First-principles data

1. L12 Sn3La (space group Pm-3m), r2SCAN structure: r2SCAN meta-GGA mean Fermi velocity vF 9.99 ×10⁵ m/s
2. sodium–selenium neutral-atom pair in isolation, lowest electronic state found, spin-unrestricted: scalar-relativistic r2SCAN ⟨S²⟩(R = 0.2 Å) 3.75, ⟨S²⟩(R = 0.25 Å) 0.75, ⟨S²⟩(R = 0.3 Å) 0.75, ⟨S²⟩(R = 0.35 Å) 0.75, ⟨S²⟩(R = 0.4 Å) 0.76, ⟨S²⟩(R = 0.45 Å) 0.76
3. bare C54-phase TiSi2(001), reaction Hf(NMe2)4 → C8H23HfN4* + H* (by C-H scission; Hf(NMe2)4 = tetrakis(dimethylamido)hafnium) at a full inhibitor layer of trimethoxy(propyl)silane (bound by Si(nPr)(OMe)3 → SiC5H13O2* + CH3O*; 1.3 per nm²), 1.57 nm² cell, gas at 10 Pa: transition-state theory on optB88-vdW//r2SCAN+rVV10 (remark: not checked against measurements; an unconfirmed saddle; the slab has a lower form; with estimated vibrations) kB T² d ln k/dT for the reaction from the adsorbed state at 250 °C 1.00 eV, log10[k(250 °C)/s⁻¹] for the adsorbed precursor state reacting -1.5, decadic logarithm of the reverse reaction rate constant, k in s⁻¹, at 250 °C 9.9, decadic logarithm of the reaction probability per incident molecule at 250 °C -11.8
4. boron–antimony neutral-atom pair in isolation, lowest electronic state found, relative to the separate atoms: scalar-relativistic r2SCAN (remark: not checked against measurements) V(r = 0.125 Å) 11575.2 eV, V(r = 0.15 Å) 8438.4 eV, V(r = 0.2 Å) 4963.8 eV, V(r = 0.25 Å) 3117.0 eV, V(r = 0.3 Å) 2049.9 eV, V(r = 0.35 Å) 1412.6 eV
5. aqueous conversion of [CoF5(H2O)]²⁻ (octahedral, singlet) to [CoF5(H2O)]²⁻ (octahedral, quintet): LC-ωPBE-D3(BJ)/SMD//B3LYP-D4 with no outer waters (remark: not checked against measurements; a species may have a lower form) ΔG° at 25 °C -21.9 kJ mol⁻¹
6. beta-Ga2O3 (space group C2/m), germanium–vacancy complex (Ge_{Ga}–V_{Ga}), charge -2, on the Ga site with 4 O at 1.84 to 1.87 Å, atom: O with 3 Ga at 1.89 to 1.94 Å, 2.0 Å from the defect: PBEsol ΔSCF on r2SCAN geometries (remark: such values missed their lab check) oxygen 1s core-electron binding energy minus its value at the same site in the defect-free lattice -1.85 eV, O 1s core-level binding energy shift relative to the average over O sites in the perfect crystal -1.74 eV
7. O vacancy near the amorphous Al2O3/amorphous SiO2 interface, 4.4 Å into the amorphous Al2O3 from interface 1, at a site bonded to 3 Al, Fermi level at the VBM of amorphous Al2O3, against O2 molecules: r2SCAN meta-GGA (remark: one site in one model; includes a wider rearrangement of the stack; not checked against measurements) formation energy for a defect charge of +1 3.52 eV
8. cubic Y2O3 (space group Ia-3), nitrogen-for-oxygen substitution, charge 0, spin 1/2, about C1 symmetry, nucleus: N with 4 Y at 2.29 to 2.42 Å, part of the defect and with the most spin: r2SCAN on HSE06 geometries CQ(¹⁴N) 6.37 MHz, net spin within the atom's Voronoi cell 0.841 electrons
9. c-[CH2CHCHCH2CHCHCHCH]* + O* → c-[CH2CHCHCHCHCHCHCH]* + OH* on Cu(111): rev-vdW-DF2 (remark: not checked against measurements) reaction energy at infinite separation of the adsorbed species -0.73 eV
10. gas-phase reaction TiCl3(NHiPr) → TiCl3 + NHiPr: a collision-limit estimate on r2SCAN-D4//PBE0-D3(BJ) (remark: not checked against measurements) log10(k∞,max/s⁻¹) at 200 °C -16.9, log10(k∞,max/s⁻¹) at 300 °C -10.5, log10(k∞,max/s⁻¹) at 400 °C -6.0
11. GaP (space group F-43m), 90-degree Shockley partial, Burgers vector 1/6⟨112⟩, line along ⟨110⟩, glide plane (111), core structure: glide set, with the single-period reconstruction, dipole array with cores 19 Å apart: dielectric-dependent r2SCAN hybrid on r2SCAN geometries (remark: the same calculation in r2SCAN missed its lab check; the cell has little or no gap, so it may not be converged) core energy relative to the lowest-energy core structure in r2SCAN, average of the Ga and P cores 0.052 eV/Å
12. ZrHfO4 (space group Pc), sodium hopping between interstitial positions, an ordered alloy, path: the lowest for long-range travel along one line, charge +1: DFT (PBEsol) (remark: a rival form or path lies close; not checked against measurements) migration volume (positive if pressure raises the barrier) 3.9 Å^3, strain derivative of the migration barrier for biaxial strain in the (001) plane (tensile positive) -150 meV/%, dE_m/dε (uniaxial stress ∥ [100], tensile ε > 0) -111 meV/%
13. ZrO2 in space group Pca2₁ (No. 29), (111) film at +2% biaxial strain, uniform polarization reversal through the tetragonal structure: r2SCAN+rVV10 (remark: not checked against measurements) ΔEsw (switching barrier) 29.3 meV per formula unit, half the switched polarization along c 47.6 μC cm⁻², out-of-plane component of the spontaneous polarization (Ps) 27.2 μC cm⁻²
14. decomposition of chemisorbed or physisorbed COOH to surface-bound CO2 and H on Al/Rh-terminated RhAl(110): rev-vdW-DF2 (remark: not checked against measurements) reaction energy at infinite separation of the adsorbed species -0.06 eV
15. gaseous TiCp(NH2)2, name: diamido(cyclopentadienyl)titanium: ωB97X-D3(BJ) vibrational zero-point energy 3.651 eV
16. interstitial hydrogen in amorphous indium gallium oxide (In:Ga = 1:5): HSE06 hybrid DFT (remark: a learned potential made the glass; not checked against measurements; the RPA puts such levels lower in energy; some of its traps are shallow in r2SCAN, and may ionise in a larger cell) standard deviation over sites of the Fermi level at which charge states +1 and -1 have equal formation energy 0.23 eV, standard deviation over sites of the transition level ε(+1/-1), including any exothermic hop at each charge 0.25 eV